DFT results

When a shorted MIM capacitor with a wurtzite Al0.67Sc0.33N(0001) dielectric and Au(001) electrodes (d = 8 cation planes, chain-ordered alloy, fcc Au electrode strained to the film, abrupt interfaces, one domain, interface at the tip of the polarization) is calculated with r2SCAN+rVV10 (remark: not checked against measurements), the areal density of contacts from the film's Al to the electrode's Au is 9.6 per nm², the shortest length of contacts from the film's Al to the electrode's Au is 2.57 Å, the mean length of contacts from the film's Al to the electrode's Au is 2.72 Å, the areal density of contacts from the film's Sc to the electrode's Au is 9.6 per nm², the shortest length of contacts from the film's Sc to the electrode's Au is 2.72 Å and the mean length of contacts from the film's Sc to the electrode's Au is 3.09 Å.
We ran ωB97M-V/SMD//B3LYP-D4 on the wet-etch step in which aqueous NH2O⁻ breaks the Si-Ge bond of the SiGe cluster model SiH2(OH)-GeH3 (plus 3 explicit H2O, etchant conc. 1 M, proceeding associatively) (remark: this method missed its lab check) and found that its electronic energy of the product complex relative to the separated reactants is -148.9 kJ/mol.